Simulation summary

Calculations on a slab model of the (11$\bar{2}$0) surface of CaAuAs (≈11-Å-thick layer with the outermost As substituted by P, indices in the ordered crystal's lattice basis) with GGA-PBEsol yield a calculated band gap of 0.00 eV.
With GGA-PBEsol, we obtain for the Ti$_3$WCo$_2$(110) surface (P4/mmm, tetragonal) (8.6 Å thin film) a surface energy of 2.43 J/m².
With DD-PBE0, we obtain for Mg$_2$CdHgSeTe$_3$ (Pm, monoclinic) a calculated band gap of 1.68 eV.
With GGA-PBEsol, we obtain for Sc substituting for Sn in La2Sn2O7 (Fd-3m) (1 in 8) (remark: doubtful: the moment doesn't fit the electron count, so bands are partly filled on this k-mesh) a net spin moment of the cell of 0.773 μB and a largest spin moment on one atom of 0.070 μB.
Calculations on Ba2SrAlO (P4/mmm) with LDA yield a volume of 28.7 Å³ per atom.
Calculations on Zr$_2$AuAl$_2$ (P4/mbm, tetragonal) with WC yield a density of states within about 0.2 eV of the Fermi level of 0.372 states/eV per atom.
Calculations on the SrMgPdGe$_2$(100) surface (I$\bar{4}$m2, tetragonal) (8.6 Å thin film) with HSE yield a work function of 3.41 eV.
Calculations on Fe$_3$PdNi$_6$ (P2$_1$/m, monoclinic) with PET-OMat-S (machine-learned potential) yield a shear modulus (Hill average) of 69.78 GPa, a Young's modulus (Hill average) of 184.5 GPa, a Poisson's ratio (Hill average) of 0.322, a longitudinal speed of sound in a polycrystal of 5.441 km/s, a transverse speed of sound in a polycrystal of 2.788 km/s and an elastic Debye temperature of 410.9 K.